Computed values

PBEsol ΔSCF on r²SCAN+rVV10 geometries predicts that an O atom (in C8H19O3Ti; bonded to C and Ti; one of 2 alike) of the adsorbed product of the step O-Ti(OtBu)3* + H2O → O-Ti(OH)(OtBu)2* + tBuOH (earlier: Ti(OtBu)4 binds at O-H and loses OtBu as tBuOH) on hydroxylated anatase TiO2(001), with 4.7 terminal OH per nm² (coverage 0.78 per nm²) (remark: not checked against measurements; the real surface's full reconstruction is left out; the product may have lower forms) has a core-level O 1s binding-energy shift (relative to O bonded to C and Ti in gaseous Ti(OtBu)4) of 0.39 eV.

DD-PBE0 on HSE06 geometries predicts that N on O's site next to Ti on Zr's site in monoclinic ZrO2 (P21/c) (charge +2, spin 1/2, on the O site with 3 Zr at a mean 2.09 Å, about C1 symmetry, nucleus: Zr with 7 O at 2.02 to 2.29 Å, 3.07 Å from the atom with the most spin) (remark: hardly checked against measurements for such a metal; the isotropic part lacks core polarization) has an anisotropic component (A∥ − A$_{iso}$)/2 of the ⁹¹Zr hyperfine tensor of -3.22 MHz.

harmonic transition-state theory on optB88-vdW//rev-vdW-DF2 gives the dissociation of adsorbed Si$_{3}$H$_{8}$ into adsorbed SiH$_{3}$SiH$_{2}$SiH$_{2}$ and H on CH$_{2}$CHCH$_{2}$-precovered Co/Si-terminated CoSi(100) (3.4 CH$_{2}$CHCH$_{2}$/nm²) (1.17 nm² cell) (remark: the same calculation in rev-vdW-DF2 missed its lab check on clean surfaces' barriers; the layer rearranges into a higher form than its reference, and a lower one may exist) a log10 γ (reaction probability per gas-phase collision with the surface, no blocking by the layer, 300 °C) of 0.0.

r2SCAN predicts that La on Zr's site next to Si on Hf's site in HfZrO4 (Pc) (polar orthorhombic phase, Hf and Zr in alternate (001) planes, charge -1, C1 symmetry, atom: the defect's Si, with 4 O as neighbours) has a highest single-atom vibrational wavenumber with all other atoms frozen of 600 cm^-1, a ν̃_E (intermediate-stiffness axis, all other atoms fixed) of 580 cm^-1 and a single-atom vibrational frequency in the softest direction with all other atoms frozen of 535 cm^-1.

harmonic transition-state theory on RPBE//rev-vdW-DF2 gives the bond scission of adsorbed Ni(PF$_{3}$)$_{4}$ that gives Ni(PF$_{3}$)$_{3}$* and PF$_{3}$* on the Al-terminated (10-11) surface of Ni$_{2}$Al$_{3}$ (remark: only an estimate, as no saddle converged) a common logarithm of the reaction probability per molecule striking the surface from the gas at 300 °C of -18.5.

RPBE//r²SCAN+rVV10 gives the removal of one surface atom as SiS(g) on initially unpassivated 4H-SiC(11-20) with 14.9 nm⁻² adsorbed S (1.07 nm² cell) (remark: not checked against measurements; a rebuilt layer, which a real surface needn't reach; an upper bound) an E$_{rem}$, lowest value among the sites found, any ligands sourced from the surface of 3.21 eV.

rev-vdW-DF2//r²SCAN+rVV10 predicts that the reaction O-SiH2(NEt2)* + N2H4 → O-SiH2(NHNH2)* + HNEt2 (co-reactant's ligand exchange; following O-H* + SiH2(NEt2)2 → O-SiH2(NEt2)* + HNEt2; the grafted Si is bonded to one O of the surface) on α-cristobalite SiO2(101) with 4.9 single silanols per nm² (1.63 nm² cell) (remark: not checked against measurements) has a reactant E$_{ad}$ (negative for exothermic adsorption) of -0.86 eV, a reaction energy after byproduct desorption, relative to the separated reactants of 0.12 eV and an energy of the separated products relative to the separated reactants for the best site identified of -0.15 eV.

DD-RSH-CAM gives substitutional Fe on the Si site (Fe$_\text{Si}$) in Si$_{2}$CN$_{4}$ (Aea2) a distance between Fe and its nearest neighbor N in the -1 charge state of 1.88 Å, an off-center displacement of Fe (charge state -1) of 0.14 Å, a distance between Fe and its nearest neighbor N in the -2 charge state of 1.98 Å and an off-center displacement of Fe (charge state -2) of 0.27 Å.

r²SCAN ΔSCF on r²SCAN+rVV10 geometries predicts that a surface Zn atom (bonded to 3 O, and to O of the adsorbate; level with the adsorbate-free surface's top heavy atom) beside intact adsorbed MeOH on unfunctionalized (10-10) face of ZnO in the wurtzite structure (coverage 0.75 per nm²) has a Zn 2p3/2 binding energy shift relative to the substrate peak of 0.19 eV, a ΔBE_initial(Zn 2p3/2) vs. substrate peak of -0.02 eV and a Zn 2p3/2 final-state shift vs. the substrate line of 0.21 eV.

HSE06 on r²SCAN geometries gives a Ga atom (bonded to 4 O; 3.59 Å from the defect) at interstitial H (charge +1; as a hydroxyl; nearest metals Ga at 2.3 Å, Ga at 2.5 Å, Ga at 2.5 Å, Ga at 2.7 Å and Ga at 3.2 Å) in amorphous In-Ga oxide (In:Ga = 1:5) (remark: such values missed their lab check; a learned potential made the glass) a gallium-71 quadrupolar coupling C_Q of 23.9 MHz.

r2SCAN gives Au at the Mo(110)/TiN(001) coincidence interface (one solute atom per 0.84 nm², matched at 12:10 surface cells, rotated by 26.2°, TiN strained by -1.9% and -4.1%) (remark: this method missed its lab check; an idealized interface, with no sites tried inside the TiN; the fracture surfaces are metastable) a solute-induced change in the work of separation per solute atom in the Rice-Wang model, solute on the Mo side after fracture (negative = embrittling) of -1.33 eV and a change in work of separation per unit area (solute on the Mo fracture surface) of -0.25 J/m^2.

TASK predicts that an O vacancy with added H near the interface of amorphous HfO2 on amorphous InGaZnO4 (2.0 Å into the amorphous InGaZnO4 from interface 2) (remark: one site in one model; shallow levels aren't counted; the passivant doesn't stay bonded at the defect; includes a wider rearrangement of the stack; its depth differs with its charge) has an equilibrium trap charge state with E$_{F}$ at E$_{v}$ of a-InGaZnO$_{4}$ of 3 e and a charge state of lowest formation energy at the conduction band minimum of amorphous InGaZnO$_{4}$ of 1 e.

HISS gives the W interstitial (W$_\text{i}$) in baddeleyite-type HfO$_{2}$ (net spin 1 μB at charge -1 and 0 μB at charge -2) (remark: the host also self-traps holes; such values missed their lab check) a vertical emission energy for radiative capture of a hole by the defect in charge state -2 of 5.05 eV.

PW6B95-D3(BJ)//ωB97X-D3(BJ) predicts that the gas-phase abstraction MoH2(EtCp)2 + NH2 → MoH(EtCp)2 + NH3 (remark: the same calculation in ωB97M-V missed its lab check on transition metals' reaction enthalpies) has a Δ$_{r}$H(298 K) of -166.3 kJ/mol.

r²SCAN+rVV10 predicts that the polar Pca2₁ phase of Hf$_{0.5}$Zr$_{0.5}$O$_{2}$ with 12.5 cat.% Ga and compensating vacancies on 3.12% of O sites ((001) film at +2% biaxial strain, one quasi-random Hf14Zr14Ga4O62 cell, uniform polarization reversal with oxygen crossing the cation planes, through Pbcm) (remark: not checked against measurements; the polar phase is strongly distorted; includes an atom's hop to another site) has a polarisation switching barrier of 172.5 meV per formula unit, an energy difference between the reversed and initial states at fixed dopant positions of 16.5 meV per formula unit and a P$_{s}$ along c (ΔP/2) of 79.2 μC cm⁻².

HSE06 on r²SCAN geometries gives a Ga atom (bonded to 4 O; 3.59 Å from the defect) at an O vacancy holding one H (charge +1; as H on metal; the missing O was bonded to 3 In and 1 Ga; nearest metals Ga at 1.8 Å, In at 2.2 Å, In at 2.3 Å, In at 2.8 Å and Ga at 3.4 Å) in amorphous In-Ga-O with In:Ga = 3:1 (remark: such values missed their lab check; a learned potential made the glass) a gallium-71 quadrupolar coupling C_Q of -9.1 MHz.